formula; space group; method; remark; result
MgPb2Br5Cl; Cm; DFT (PBEsol); -; "reciprocal of the direction-averaged inverse hole effective mass 1.004 m_0; isotropic shear modulus μ (Hill approximation) 8.57 GPa; modulus of elasticity (Hill average) 21.96 GPa; ν_VRH 0.282; longitudinal wave velocity of the polycrystalline aggregate 2.302 km s⁻¹"
Rb2KInBr4; P2/m; DFT (LDA); doubtful; reciprocal of the direction-averaged inverse hole effective mass 1.752 m_0
AgAlSnTe4; I-4; DFT (PBEsol); -; reciprocal of the direction-averaged inverse hole effective mass 0.175 m_0
GaAl2NP2; Imm2; DFT (r2SCAN); -; reciprocal of the direction-averaged inverse hole effective mass 0.522 m_0